DFT results

Within r²SCAN+rVV10, a shorted capacitor of polar (Pca21) Hf0.5Zr0.5O2 (001) between W(110) electrodes (8 cation planes thick, ordered alloy, bcc W strained to fit the film, abrupt single-domain model, polarization counted from cubic fluorite, with Ta in place of the metal of the electrode's first plane at its top interface, polarized toward the top interface, at the interface that the polarization points away from) (remark: not checked against measurements) is found to have a distance from the film's outermost cations to the electrode's first plane of 2.79 Å, a buckling of the electrode's first plane of 0.25 Å, a Bader charge of the nearer half of the electrode of 3.12 e/nm², a mean Bader charge of the film's outermost O of -1.26 e and a greatest height of the film's O beyond its outermost cations of 1.47 Å.
Within r²SCAN+rVV10, a short-circuited Mo(110)/Hf0.5Zr0.5O2(001)/Mo(110) capacitor with a polar Pca2_1 film (8 cation planes thick, ordered alloy, bcc Mo strained to fit the film, abrupt single-domain model, polarization counted from cubic fluorite, with Pt in place of the metal of the electrode's first plane at its top interface, polarized away from the top interface, at the interface that the polarization points away from) (remark: not checked against measurements; an electrode reconstructed) is found to have a distance from the film's outermost cations to the electrode's first plane of 3.15 Å, a buckling of the electrode's first plane of 0.08 Å, a Bader charge of the nearer half of the electrode of 0.95 e/nm², a mean Bader charge of the film's outermost O of -1.18 e and a greatest height of the film's O beyond its outermost cations of 1.17 Å.